Simulation summary

compound; system; method; result
second transition state in the aqueous cleavage of the Si-N bond of Si(NH2)3-NHSiF3 (a cluster model of silicon nitride) by acid hydrolysis with H3O⁺; "3 further explicit waters, etchant at 1 mol/L, associative path; at this point: 3 H transfers"; ωB97M-V/SMD//B3LYP-D4; "Si-N WBO (bond to leaving group) 0.67; IAO charge on the central Si atom 1.74 e; IAO-derived partial atomic charge on the N being displaced -1.21 e"
sixth transition state in the aqueous cleavage of the Si-N bond of Si(NHSiH3)F2-NHSiH3 (a cluster model of silicon nitride) by HF with H3O⁺; "3 further explicit waters, etchant at 1 mol/L, its parts already together, associative path; at this point: Si-N breaks"; ωB97M-V/SMD//B3LYP-D4; "Si-N WBO (bond to leaving group) 0.05; IAO charge on the central Si atom 1.99 e; IAO-derived partial atomic charge on the N being displaced -1.01 e"
second transition state in the aqueous cleavage of the Si-N bond of Si(OH)3-NH2 (a cluster model of silicon nitride) by HF2⁻ with NH4⁺; "3 further explicit waters, etchant at 1 mol/L, its parts already together, associative path; at this point: Si-N breaks"; ωB97M-V/SMD//B3LYP-D4; "Si-N WBO (bond to leaving group) 0.12; IAO charge on the central Si atom 1.96 e; IAO-derived partial atomic charge on the N being displaced -0.84 e"
first intermediate in the aqueous cleavage of the Si-N bond of Si(OPO(OH)2)(OH)2-NHSiH3 (a cluster model of nitride in phosphoric acid) by water (helped by H3PO4); "3 further explicit waters, etchant at 1 mol/L, associative path; at this point: adduct"; ωB97M-V/SMD//B3LYP-D4; "Si-N WBO (bond to leaving group) 0.45; IAO charge on the central Si atom 1.87 e; IAO-derived partial atomic charge on the N being displaced -0.93 e"
first intermediate in the aqueous cleavage of the Si-N bond of Si(NHSiH3)2F-NHSiH3 (a cluster model of silicon nitride) by HF with H3PO4; "3 further explicit waters, etchant at 1 mol/L, its parts already together, associative path; at this point: adduct"; ωB97M-V/SMD//B3LYP-D4; "Si-N WBO (bond to leaving group) 0.52; IAO charge on the central Si atom 1.83 e; IAO-derived partial atomic charge on the N being displaced -0.94 e"
the fourth intermediate in the aqueous cleavage of the Si-N bond of Si(NH2)2F-NHSiH3 (a cluster model of silicon nitride) by HCl; "3 further explicit waters, etchant at 1 mol/L, its parts already together, associative path; at this point: adduct"; ωB97M-V/SMD//B3LYP-D4; "Si-N WBO (bond to leaving group) 0.45; IAO charge on the central Si atom 1.69 e; IAO-derived partial atomic charge on the N being displaced -0.92 e"
first transition state in the aqueous cleavage of the Si-N bond of Si(SiH3)(NH2)2-NHSiH3 (a cluster model of silicon-rich nitride) by acid hydrolysis with H3O⁺; "3 further explicit waters, etchant at 1 mol/L, associative path; at this point: Si-O forms"; ωB97M-V/SMD//B3LYP-D4; "Si-N WBO (bond to leaving group) 0.84; IAO charge on the central Si atom 1.33 e; IAO-derived partial atomic charge on the N being displaced -1.17 e; Wiberg bond index (WBI) for the incipient Si–O bond 0.12"
first intermediate in the aqueous cleavage of the Si-N bond of Si(CH3)(OH)2-NHSiH3 (a cluster model of SiCN) by HF with H3O⁺; "3 further explicit waters, etchant at 1 mol/L, its parts already together, associative path; at this point: adduct"; ωB97M-V/SMD//B3LYP-D4; "Si-N WBO (bond to leaving group) 0.39; IAO charge on the central Si atom 1.79 e; IAO-derived partial atomic charge on the N being displaced -0.94 e; Si-F WBO (newly formed bond) 0.48"
sixth transition state in the aqueous cleavage of the Si-N bond of Si(NHSiH3)(NH2)2-NHSiH3 (a cluster model of silicon nitride) by water (helped by H3PO4); "3 further explicit waters, etchant at 1 mol/L, associative path; at this point: Si-N breaks"; ωB97M-V/SMD//B3LYP-D4; "Si-N WBO (bond to leaving group) 0.18; IAO charge on the central Si atom 1.78 e; IAO-derived partial atomic charge on the N being displaced -0.98 e"
the first intermediate in the aqueous cleavage of the Si-N bond of Si(NHSiH3)2(OH)-NHSiH3 (a cluster model of silicon nitride) by water (helped by ethylenediamine); "3 further explicit waters, etchant at 1 mol/L, associative path; at this point: adduct"; ωB97M-V/SMD//B3LYP-D4; "Si-N WBO (bond to leaving group) 0.74; IAO charge on the central Si atom 1.73 e; IAO-derived partial atomic charge on the N being displaced -1.17 e"
the first transition state in the aqueous cleavage of the Si-N bond of Si(NH2)2-NH in the ring Si(NH2)2NH(SiH2NH)3 (a cluster model of silicon nitride) by HF; "3 further explicit waters, etchant at 1 mol/L, associative path; at this point: Si-F forms"; ωB97M-V/SMD//B3LYP-D4; "Si-N WBO (bond to leaving group) 0.80; IAO charge on the central Si atom 1.74 e; IAO-derived partial atomic charge on the N being displaced -1.17 e; Wiberg bond index (WBI) for the incipient Si–F bond 0.17"
intermediate in the aqueous cleavage of the Si-N bond of SiH-NH at a corner of the cage Si4(NH)6, whose other corners bear H (a cluster model of silicon nitride) by water (helped by H3PO4); "3 further explicit waters, etchant at 1 mol/L, associative path; at this point: adduct"; ωB97M-V/SMD//B3LYP-D4; "Si-N WBO (bond to leaving group) 0.41; IAO charge on the central Si atom 1.47 e; IAO-derived partial atomic charge on the N being displaced -0.95 e; Si-O WBO (newly formed bond) 0.40"
second transition state in the aqueous cleavage of the Si-N bond of Si(NH2)-NH at a corner of the cage Si4(NH)6, whose other corners bear H (a cluster model of silicon nitride) by HF2⁻; "3 further explicit waters, etchant at 1 mol/L, associative path; at this point: Si-N breaks"; ωB97M-V/SMD//B3LYP-D4; "Si-N WBO (bond to leaving group) 0.19; IAO charge on the central Si atom 1.80 e; IAO-derived partial atomic charge on the N being displaced -0.99 e"
fifth transition state in the aqueous cleavage of the Si-N bond of Si(NH2)2F-NHSiH3 (a cluster model of silicon nitride) by H3PO4; "6 further explicit waters, etchant at 1 mol/L, associative path; at this point: H transfer"; ωB97M-V/SMD//B3LYP-D4; "Si-N WBO (bond to leaving group) 0.48; IAO charge on the central Si atom 1.80 e; IAO-derived partial atomic charge on the N being displaced -0.93 e"
intermediate IM1 of aqueous-phase Si-N bond hydrolysis facilitated by H2SO4 in the Si3N4 model cluster Si(NHSiH3)3-NH2; "3 further explicit waters, etchant at 1 mol/L, its parts already together, associative path; at this point: adduct"; ωB97M-V/SMD//B3LYP-D4; "Si-N WBO (bond to leaving group) 0.43; IAO charge on the central Si atom 1.71 e; IAO-derived partial atomic charge on the N being displaced -0.75 e; Si-O WBO (newly formed bond) 0.38"
intermediate 1 for Si-N cleavage of SiF3-NH2 (Si3N4 cluster model) by H3PO4 in aqueous solution; "3 further explicit waters, etchant at 1 mol/L, associative path; at this point: adduct"; ωB97M-V/SMD//B3LYP-D4; "Si-N WBO (bond to leaving group) 0.79; IAO charge on the central Si atom 1.97 e; IAO-derived partial atomic charge on the N being displaced -1.02 e; Si-O WBO (newly formed bond) 0.59"